Computed values

monoclinic ZrTi2Ni2Pd2As4 [Pm]
functional: DFT (r2SCAN)
N(E_F): 0.17 per eV per atom

trigonal SrGaSn [P3m1]
functional: DFT (r2SCAN)
remark: metallic, and in good metals electrons carry most of the heat
Wiedemann–Franz electronic thermal conductivity at room temperature: 9.2 W/m-K
ratio of bulk to shear moduli (K/G): 1.36
longitudinal elastic wave velocity (v_l): 4.00 km s⁻¹
shear wave velocity: 2.44 km s⁻¹
mean sound velocity v_m: 2.69 km s⁻¹
T_D: 261 K
minimum lattice thermal conductivity: 0.53 W/m-K

Li4PtGeO6 [C2]
functional: DFT (r2SCAN)
5d orbital population per Pt atom (occupied states): 7.7
barycentre of the filled part of the Pt 5d band referenced to the valence band edge E_v: -3.53 eV
4s orbital population per Ge atom (occupied states): 0.6
barycentre of the filled part of the Ge 4s band referenced to the valence band edge E_v: -7.64 eV
4p orbital population per Ge atom (occupied states): 0.9
barycentre of the filled part of the Ge 4p band referenced to the valence band edge E_v: -5.20 eV

tetragonal Ir3PdGa4 [P4/mmm]
functional: DFT (r2SCAN)
reflectivity (450 nm): 43 %
reflectivity (550 nm): 46 %
reflectivity (633 nm): 50 %
reflectivity (650 nm): 51 %

cubic Ba3Ni4In4 [I-43m]
functional: DFT (r2SCAN)
remark: metallic, and in good metals electrons carry most of the heat
ratio of bulk to shear moduli (K/G): 2.19
longitudinal elastic wave velocity (v_l): 3.61 km s⁻¹
shear wave velocity: 1.92 km s⁻¹
mean sound velocity v_m: 2.15 km s⁻¹
T_D: 221 K
minimum lattice thermal conductivity: 0.50 W/m-K

hexagonal Cr3GaC2 [P63/mmc]
functional: DFT (r2SCAN)
ε″ (interband, 0.5 eV): 66
ε″ (interband, 0.75 eV): 47
ε″ (interband, 1 eV): 30
ε″ (interband, 1.25 eV): 28
ε″ (interband, 1.5 eV): 21
ε″ (interband, 2 eV): 16

monoclinic ordered Zr0.5Ti0.5Br2 [Cm]
functional: r2SCAN+U+rVV10
effective mass of electrons: 5.40 mₑ

orthorhombic Mn3O5F [Pmn21]
functional: hybrid DFT (HSE06)
theoretical energy gap: 0.00 eV

LiAtO3 [P63]
functional: DFT (r2SCAN)
Li-site V_zz: 0.052 ×10²¹ V/m²
Li quadrupolar asymmetry parameter η_Q: 0.00
absolute value of eQV_zz/h at the lithium nucleus: 0.050 MHz
Li NQR frequency ν_NQR (highest line): 0.025 MHz
At-site V_zz: -66.7 ×10²¹ V/m²
At quadrupolar asymmetry parameter η_Q: 0.00

triclinic C14H14Mn2N2O16P2 [P-1]
functional: r2SCAN+rVV10
absolute value of eQV_zz/h at the manganese nucleus: 19.1 MHz
Mn NQR frequency ν_NQR (highest line): 5.38 MHz
P-site V_zz: -2.54 ×10²¹ V/m²
P quadrupolar asymmetry parameter η_Q: 0.39

tetragonal Mg4Ag [I4/m]
functional: DFT (r2SCAN)
unscreened Drude plasma frequency ħω_p: 6.66 eV
lowest principal unscreened plasma frequency: 6.22 eV
energy of the lowest plasmon mode: 10.61 eV
−ε′/ε″ (633 nm): 1.9
solar absorptance of an opaque sample: 16 %
visible transmittance T_vis at a film thickness of 10 nm: 19 %

monoclinic Li3TeI [P21/m]
functional: r2SCAN+rVV10
average Bader charge of Li: 0.88 e
average Bader charge of Te: -1.73 e
average Bader charge of I: -0.92 e

tetragonal CaHfNi4Si4 [P4/mmm]
functional: DFT (r2SCAN)
maximum ρλ over the transport axes: 13.0 ×10⁻¹⁶ Ω m²

tetragonal ScTi3Cu2 [P4mm]
functional: DFT (r2SCAN)
mean Sc Bader volume: 13.0 Å^3
mean Ti Bader volume: 14.8 Å^3
mean Cu Bader volume: 19.3 Å^3

Ca2ZnAl [Amm2]
functional: DFT (r2SCAN)
reflectivity (450 nm): 59 %
reflectivity (550 nm): 61 %
reflectivity (633 nm): 64 %
reflectivity (650 nm): 66 %

NiRhP [P-62m]
functional: DFT (r2SCAN)
colour parameter L*: 77
a*: 1
CIE b*: 6
chroma (C*_ab): 6

orthorhombic PdAg2Al6 [Immm]
functional: DFT (r2SCAN)
mean Pd Bader volume: 35.0 Å^3
mean Ag Bader volume: 32.6 Å^3
mean Al Bader volume: 10.3 Å^3

orthorhombic La2PdSn [Amm2]
functional: DFT (r2SCAN)
colour parameter L*: 74
a*: 2
CIE b*: 5
chroma (C*_ab): 5

tetragonal La5AuGa4 [P4/mmm]
functional: DFT (r2SCAN)
colour parameter L*: 83
a*: -2
CIE b*: 1
chroma (C*_ab): 2

Ag3Al4 [C2/m]
functional: DFT (r2SCAN)
C44: 40.2 GPa
C55: 47.6 GPa
C66: 18.7 GPa
C15: 13.3 GPa
C25: -3.0 GPa
C35: 17.0 GPa

orthorhombic LaMnC2 [Amm2]
functional: DFT (r2SCAN)
La-site V_zz: -6.92 ×10²¹ V/m²
La quadrupolar asymmetry parameter η_Q: 0.27
absolute value of eQV_zz/h at the lanthanum nucleus: 34.5 MHz
La NQR frequency ν_NQR (highest line): 7.33 MHz
Mn-site V_zz: 11.3 ×10²¹ V/m²
Mn quadrupolar asymmetry parameter η_Q: 0.47

ScZnGa5 [P4/mmm]
functional: DFT (r2SCAN)
optical absorption per unit volume of a small spherical particle in water between 400 and 700 nm: 10 μm²/μm³
optical absorption per unit volume of a small spherical particle in water between 700 and 1350 nm: 2.4 μm²/μm³

tetragonal Ag15AuIn4 [P4/mmm]
functional: DFT (r2SCAN)
Ag 4d PDOS at E_F (states/eV/Ag atom): 0.048
Au 5d PDOS at E_F (states/eV/Au atom): 0.070
In 5s PDOS at E_F (states/eV/In atom): 0.11
In 5p PDOS at E_F (states/eV/In atom): 0.56

tetragonal Co6RhPt [P4/mmm]
functional: DFT (r2SCAN)
shortest Co–Co bond length: 2.56 Å
Co–Rh nearest-neighbor distance: 2.56 Å
Co–Pt nearest-neighbor distance: 2.57 Å